| crystal | symmetry | case | method | result |
|---|---|---|---|---|
| orthorhombic C4H12Si | Pnma | at p = 4 GPa | HSE06+D3 | volume 7 Å³ per atom |
| rhombohedral RuBi2AlO6 | R-3 | - | PBEsol | density of states within about 0.2 eV of the Fermi level 0.446 states/eV per atom; spin polarisation near the Fermi level -86.11 %; shear modulus (Hill average) 59.24 GPa; Young's modulus (Hill average) 158.2 GPa; largest spin moment on one atom 0.618 μB; Poisson's ratio (Hill average) 0.335 |
| Mg4Fe6MoO16 | Fmm2 | - | PBE+U | volume 15 Å³ per atom |
| rhombohedral Li3AgCl4 | R3m | - | HSE06 | theoretical band gap 4.2 eV |